Computed values

## amorphous InGaZnO4, O atom (neighbours Ga at 1.86 Å (which has 4 O), In at 2.09 Å (5 O), In at 2.14 Å (6 O)), defect-free, quenched sample 8, 1 eV broadening, energy scale calibrated to ZnO's measured peak
r²SCAN with a full core hole results
remark: such values missed their lab check; a learned potential made the glass
O K-edge absorption threshold (taken at a cross-section of 0.25 Mb): 531.57 eV
spectral centroid Ec of the oxygen K-edge absorption in the range 528 to 548 eV: 538.60 eV
O K-edge NEXAFS peak position (1st of 4): 533.2 eV
O K-edge photoabsorption peak location (no. 2 of 4): 538.0 eV
energy position of peak 3 of 4 in the O K-edge absorption spectrum: 541.0 eV
location of the 4th of 4 maxima in the O K-edge absorption cross-section: 546.2 eV

## surface step CCHCH2CCCH2CH2CO* + O* → CCHCHCCCH2CH2CO* + OH* on the (211) face of iridium
harmonic transition-state theory on RPBE//rev-vdW-DF2 results
200 °C forward rate constant per site at unit coverages, log10(k/s⁻¹): -1.0
300 °C forward rate constant per site at unit coverages, log10(k/s⁻¹): 1.4
400 °C forward rate constant per site at unit coverages, log10(k/s⁻¹): 3.1
log10(k_rev/s⁻¹) at 300 °C, per site at unit coverages: -2.6

## amorphous Ga-Zn oxide (Ga:Zn = 1:5), O atom (bonded to 4 Zn; 3.51 Å from the defect) at an O vacancy holding one H (charge +1; as H on metal; the missing O was bonded to 4 Zn; nearest metals Zn at 1.7 Å, Zn at 2.1 Å, Zn at 2.8 Å, Zn at 3.2 Å and Zn at 3.6 Å)
HSE06 on r²SCAN geometries results
remark: such values missed their lab check; a learned potential made the glass; includes a lasting rearrangement of the glass
electric quadrupole coupling constant C_Q of the O-17 nucleus: -2.90 MHz

## beta-Si3N4, As at the N position, N site with Si coordination number 3 and average bond distance 1.74 Å, supercell moment 0 μB for charge -2, 1 μB for charge -3
DD-r²SCAN results
remark: it has rearranged away from the named sites; one charge is never the lowest (negative U); such values missed their lab check
vertical photoionisation energy for electron release from charge state -3: 2.24 eV
vertical photoluminescence energy for hole capture at charge -3: 4.71 eV

## AlHCl* → AlH* + Cl* on Al/Ir-terminated IrAl(110)
harmonic transition-state theory on RPBE//rev-vdW-DF2 results
remark: a bond is so stretched that an adsorbate may be little more than its pieces
decadic logarithm of the forward rate coefficient in s⁻¹ at 200 °C: -1.8
decadic logarithm of the forward rate coefficient in s⁻¹ at 300 °C: 0.6
decadic logarithm of the forward rate coefficient in s⁻¹ at 400 °C: 2.4

## polar o-HfO2 co-doped on the cation sublattice with Al (6.25%) and Nb (6.25%), coherently strained (001) film, -2% biaxial, disorder represented by one Hf28Al2Nb2O64 quasirandom cell, single ferroelectric domain, 1-axis long, 3-axis parallel to the fluorite-referenced polarization
LDA results
remark: not checked against measurements
piezoelectric coefficient e33: -0.97 C/m²
piezoelectric coefficient e31: -1.10 C/m²
piezoelectric coefficient e32: -1.53 C/m²
piezoelectric coefficient e15: -0.19 C/m²
piezoelectric coefficient e24: 0.70 C/m²

## bcc Mo(110) roughened by 0.75 monolayer of its own atoms on random lattice sites, arithmetic mean, n = 2 samples, simulation cell 112 Å² in area
PBEsol + Boltzmann transport results
remark: the same calculation in r2SCAN missed its lab check
diffuse scattering fraction 1 - p (0 for specular scattering): 0.692
excess resistivity × film thickness per surface, thick-film limit, mean over current directions: 7.10 μΩ cm nm
Δρ·d per surface, thick-film limit, I ∥ [001]: 8.22 μΩ cm nm
Δρ·d per surface, thick-film limit, I ∥ [1-10]: 5.97 μΩ cm nm

## F on O's site in amorphous In-Ga-Zn oxide (In:Ga:Zn = 1:2:1), at an O site originally bonded to Ga at 1.85 Å, Ga at 1.86 Å, In at 2.22 Å, Fermi level at the conduction band minimum, against ½F2 and ½O2
r2SCAN results
remark: a learned potential made the glass; not checked against measurements; one site in one model; in a larger cell the conduction band may take its electrons
E_form, charge state -1: 0.60 eV

## AlRh (Pm-3m), suspended (110)-oriented film, 0.63 nm in thickness,, 3-atomic-layer slab, ordered F adsorption on the top side at a coverage of 8 × 10¹⁴ atoms/cm², conduction along [1-10] at 300 K
r2SCAN results
remark: not checked against measurements
width-normalised ballistic conductance for a chemical potential shift of -0.2 eV: 3.31 G₀/nm
width-normalised ballistic conductance for a chemical potential shift of -0.1 eV: 3.00 G₀/nm
width-normalised ballistic conductance for a chemical potential shift of +0.1 eV: 3.08 G₀/nm
width-normalised ballistic conductance for a chemical potential shift of +0.2 eV: 2.89 G₀/nm

## Ga2O3 (amorphous), O atom (neighbours Ga at 1.85 Å (which has 4 O), Ga at 1.87 Å (5 O), Ga at 1.90 Å (5 O)), no defects, quench #4, broadening = 1 eV, energy calibrated to expt. ZnO peak
r²SCAN with a full core hole results
remark: such values missed their lab check; a learned potential made the glass
O K-edge absorption threshold (taken at a cross-section of 0.25 Mb): 532.89 eV
spectral centroid Ec of the oxygen K-edge absorption in the range 528 to 548 eV: 539.37 eV
O K-edge NEXAFS peak position (1st of 2): 534.4 eV
O K-edge photoabsorption peak location (no. 2 of 2): 539.0 eV

## the reaction CH2C(C)CH* → CH2C(C)C* + H* on Ru(0001)
harmonic transition-state theory on rev-vdW-DF2 results
remark: this method missed its lab check on barriers
decadic logarithm of the forward rate coefficient in s⁻¹ at 200 °C: 6.7
decadic logarithm of the forward rate coefficient in s⁻¹ at 300 °C: 7.8
decadic logarithm of the forward rate coefficient in s⁻¹ at 400 °C: 8.6
log10(k_rev/s⁻¹) at 300 °C, per site at unit coverages: 8.5

## elementary step Ti(CH3)I3* + * → TiI3* + CH3* on Al-terminated Al3Ti(110)
r²SCAN+rVV10//rev-vdW-DF2 results
remark: the same calculation in rev-vdW-DF2 missed its lab check; may include the slab's own magnetism
transition-state energy relative to the adsorbed reactant: 0.35 eV